Calculated properties

- ZrTi3O8 (space group P2), -1.6% uniaxial strain along [001]: rigid-ion Morse (force field) volume 10.9 Å³ per atom
- B2 FeCo, under biaxial strain of -3% in the (001) plane, other dimensions fixed: PBEsol magnetization M 2.16 Bohr magnetons per atom; vs experiment: unstrained FeCo (Pm-3m): saturation moment per atom 2.4 μB (nearly complete atomic order)
- rhombohedral AlBN2 (space group R3m), +2% biaxial strain parallel to (0001): PBEsol (remark: doubtful) reciprocal of the direction-averaged inverse hole effective mass 0.658 m_0
- hexagonal GaBNP (space group P-6m2): rev-vdW-DF2 (remark: doubtful) density of states within about 0.2 eV of the Fermi energy 0.236 states/eV per atom
- Ca6N2PSb (space group P4/mmm): GLLB-SC reciprocal of the direction-averaged inverse hole effective mass 0.293 m_0
- orthorhombic CeTh2O6 (space group Immm), ε_[001] = +1.6%, uniaxial: MACE-MPA-0 (machine-learned potential) energy relative to the unstrained structure 2.115 meV per atom, uniaxial stress (+ tensile, − compressive) 2.917 GPa
- trigonal S (space group P3_121): PBEsol calculated lowest direct band-gap energy E_dir 2.192 eV
- monoclinic Al2In2P3As (space group Pm): PBEsol effective mass of electrons 0.32 m_0